Calculations on the reaction Si(OH)(OtBu)3 → C12H27O4Si* + H* (by O-H scission; Si(OH)(OtBu)3 = tris(tert-butoxy)(hydroxy)silane) at a full inhibitor layer of aniline (bound by aniline → C6H6N* + ½ H2; 1.9 per nm²), less one molecule per cell, on bare (0001) face of ruthenium (cell footprint 1.57 nm²) with r2SCAN+rVV10 (remark: an unconfirmed saddle) yield a reacting O···H separation at the transition state of 1.22 angstrom, a reacting H···Ru separation at the transition state of 2.75 angstrom and a reacting O···Ru separation at the transition state of 3.72 angstrom.